Calculated properties

Within hybrid DFT (HSE06), silver-site magnesium (Mg_Ag) in intermetallic Ba₅Ag (space group P4/mmm, #123) (1 out of 4) is found to have a substitutional energy of 0.4 eV. Within r2SCAN+rVV10+SOC, silver-site lutetium (Lu_Ag) in tetragonal silver gallium sulfide (1 out of 10) is found to have a substitutional energy of -0.2 eV. Within PET-OMAD-S (machine-learned potential), aluminum-site lithium (Li_Al) (site 1 of 3) in orthorhombic MnAl₆ (1 out of 24) is found to have a substitutional energy of 0.5 eV. Arsenic-site selenium (Se_As) in CdSnPAs (space group I2₁2₁2₁, #24) (1 out of 8) was studied in optB88-vdW (remark: doubtful: it includes the strain energy of another functional's geometry), where its substitutional energy equals -0.2 eV. Within r2SCAN+rVV10, antimony-site chromium (Cr_Sb) (3-fold site) in Sb₂AsS₂ (space group C2/m, #12) (1 out of 12) (remark: doubtful: it includes the strain energy of another functional's geometry) is found to have a substitutional energy of 0.3 eV. Within BLYP, oxygen-site sulfur (S_O) (site 4 of 11) in bismuth tantalum oxide (Bi₄Ta₂O₁₁) (space group P-1, #2) (1 out of 22) (remark: doubtful: it includes the strain energy of another functional's geometry) is found to have a substitutional energy of 2.9 eV. Within hybrid DFT (HSE06), tin-site indium (In_Sn) (4-fold site) in intermetallic Sr₂Ag₄GaSn₃ (space group C222, #21) (1 out of 9) (remark: doubtful: it includes the strain energy of another functional's geometry) is found to have a substitutional energy of 0.1 eV. Indium-site mercury (Hg_In) (site 2 of 2) in sodium scandium indium chloride (NaScIn₂Cl₆) (space group R3, #146) (1 out of 8) was studied in r2SCAN+rVV10 (remark: doubtful), where its substitutional energy equals 1.7 eV. Tantalum-site titanium (Ti_Ta) in intermetallic TaW₇ (space group P-4m2, #115) (1 out of 4) was studied in DFT (PBEsol), where its substitutional energy equals -0.1 eV. Within r2SCAN+D3(BJ)-ATM, antimony-site selenium (Se_Sb) (site 2 of 8) in ordered Ga₀.₆₂₅Al₀.₃₇₅Sb (space group Cm, #8) (1 out of 24) (remark: doubtful) is found to have a substitutional energy of 0.1 eV. Within hybrid DFT (HSE06), In substituting for Pb in β-LiPb (space group Pm-3m) (1 in 16) is found to have a substitutional energy of 0.1 eV. Antimony-site bismuth (Bi_Sb) in silver antimonate (AgSbO₃) (space group C2/m, #12) (1 out of 6) was studied in hybrid DFT (HSE06), where its substitutional energy equals 2.7 eV. Cd substituting for Al (3-fold site) in Ga2AlN2As (space group P3m1) (1 in 6) was studied in DFT (PBEsol), where its substitutional energy equals 0.8 eV. C substituting for N (site 2 of 2) in Zr4InN3 (space group P63/mmc) (1 in 18) was studied in DFT (PBEsol), where its substitutional energy equals 1.6 eV. As substituting for Ge (next to 2 Ge and 2 Sn) in SnGe (space group P-4m2) (1 in 16) was studied in MACE-MPA-0 (machine-learned potential), where its substitutional energy equals 0.0 eV. Phosphorus-site arsenic (As_P) in calcium gold phosphide (CaAuP) (space group P6₃/mmc, #194) (1 out of 8) was studied in WC, where its substitutional energy equals 0.2 eV. Cobalt-site iridium (Ir_Co) in strontium cobalt ruthenium germanide (SrCoRuGe₂) (space group I-4m2, #119) (1 out of 5) was studied in DFT (r2SCAN), where its substitutional energy equals -1.1 eV. Ir substituting for Ca (10-fold site) in Ca3SiO (space group Imma) (1 in 18) was studied in DFT (PBEsol) (remark: doubtful), where its substitutional energy equals 3.9 eV. Within DFT (LDA), indium-site mercury (Hg_In) (2-fold site) in intermetallic IrIn₃ (space group P4₂/mnm, #136) (1 out of 24) (remark: doubtful: it includes the strain energy of another functional's geometry) is found to have a substitutional energy of -0.3 eV. Indium-site germanium (Ge_In) in intermetallic Ag₃In (space group C2/m, #12) (1 out of 8) was studied in DFT (r2SCAN), where its substitutional energy equals 0.9 eV. Within hybrid DFT (HSE06), S substituting for P (next to 2 Ga and 2 In) in In3Ga5P2Sb6 (space group Pmm2) (1 in 4) (remark: doubtful: it includes the strain energy of another functional's geometry) is found to have a substitutional energy of 0.1 eV. Within hybrid DFT (HSE06), magnesium-site lead (Pb_Mg) in spinel magnesium orthosilicate (1 out of 8) is found to have a substitutional energy of 7.2 eV. Within DFT (PBEsol), substitutional platinum (Pt_Ge) in hexagonal-diamond germanium (space group P6₃/mmc, #194) (1 out of 36) is found to have a substitutional energy of 0.2 eV. Bismuth-site germanium (Ge_Bi) in intermetallic MgAgBi (space group P4/nmm, #129) (1 out of 8) was studied in MS0 (remark: doubtful: it includes the strain energy of another functional's geometry), where its substitutional energy equals 0.2 eV. Molybdenum-site lutetium (Lu_Mo) in intermetallic MoIr₃ (space group P6₃/mmc, #194) (1 out of 6) was studied in PET-MAD-S 1.6 (machine-learned potential), where its substitutional energy equals -1.2 eV. Ti substituting for Ta in TaPt2Ni (space group Pmmn) (1 in 8) was studied in PET-OMat-S (machine-learned potential), where its substitutional energy equals -0.4 eV. Within SevenNet-l3i5 (machine-learned potential), selenium-site sulfur (S_Se) (site 1 of 3) in La₃AgSiSe₇ (space group P6₃, #173) (1 out of 28) is found to have a substitutional energy of -0.2 eV. Within MACE-MPA-0+D3(BJ) (machine-learned potential), copper-site indium (In_Cu) in chalcopyrite copper gallium telluride (1 out of 8) is found to have a substitutional energy of 0.7 eV. Within DFT (r2SCAN), strontium-site calcium (Ca_Sr) in intermetallic Sr₃Rh₂Zn (space group R-3c, #167) (1 out of 12) is found to have a substitutional energy of -0.1 eV. Palladium-site copper (Cu_Pd) (5-fold site) in lanthanum palladium indium silicide (La₂Pd₃InSi₄) (space group P-4m2, #115) (1 out of 12) was studied in DFT (r2SCAN), where its substitutional energy equals 1.1 eV. Within DFT (r2SCAN), silicon-site platinum (Pt_Si) in A15 trichromium silicide (1 out of 8) is found to have a substitutional energy of 1.6 eV. Selenium-site chlorine (Cl_Se) (site 3 of 5) in ordered HfPtSe₂.₅Te₁.₅ (space group Pm, #6) (1 out of 10) was studied in r2SCAN+D3(BJ), where its substitutional energy equals -0.6 eV.